Simulation summary

[r2SCAN+rVV10] bare TiN(100), SiH2I2 adsorbed on a full inhibitor layer of aniline (bound by aniline → C6H6N* + ½ H2; 4.5 per nm²), 1.78 nm² cell: shortest distance from the molecule's Si to an inhibitor's H = 2.92 Å, height of the precursor's Si above the undisturbed layer's top heavy atom = 2.4 Å, net Bader charge of the adsorbed molecule = 0.01 e
[r2SCAN+rVV10] pristine W(110), tris(dimethylamino)silane adsorbed on a full inhibitor layer of aniline (bound by aniline → C6H6N* + ½ H2; 2.0 per nm²), in-plane cell area 1.48 nm² (remark: its electronic state is in doubt): shortest distance from the molecule's Si to an inhibitor's H = 2.75 Å, height of the precursor's Si above the undisturbed layer's top heavy atom = 2.0 Å, net Bader charge of the adsorbed molecule = -0.04 e